Computed values

Mg16GeTe18 [P3] by HSE06 -> theoretical bandgap energy 1.70 eV
LiMgAlSi3As6 [P2_1], start: r²SCAN by GW (G₀W₀@r2SCAN) -> theoretical bandgap energy 1.99 eV
Li4Mg5Ta2O12 [F222] by HSE06 -> theoretical bandgap energy 4.84 eV
ScSbO4 [P21/c] by an optimally tuned hybrid with spin-orbit coupling -> theoretical bandgap energy 4.95 eV
LiGeIrO4 [P4_122] by HSE06 -> theoretical bandgap energy 3.98 eV
Sr5Co2N4 [P4/ncc] by HSE06 -> theoretical bandgap energy 1.39 eV
dysprosium dititanate (Dy2Ti2O7) [Fd-3m] by HSE06 (remark: 4f levels left out) -> theoretical bandgap energy 4.49 eV
CsTi2W5Bi [P4/nmm] by r2SCAN+rVV10 -> theoretical bandgap energy 0.00 eV